Crystal, System, Theory, Remark, Quadrupole coupling C_Q of ¹⁷O [MHz], Field-gradient asymmetry η
InGaZnO4 quenched into the amorphous state at 3 K ps⁻¹, "O atom (bonded to 2 In, 1 Ga and 1 Zn; 3.24 Å from the defect) at interstitial H (charge -1; as H on metal; nearest metals Zn at 1.5 Å, Ga at 2.5 Å, Ga at 2.7 Å, In at 2.9 Å and Ga at 3.0 Å)", r²SCAN, such values missed their lab check; a learned potential made the glass; usually not the lowest form at this charge; includes a lasting rearrangement of the glass, 2.16, 0.38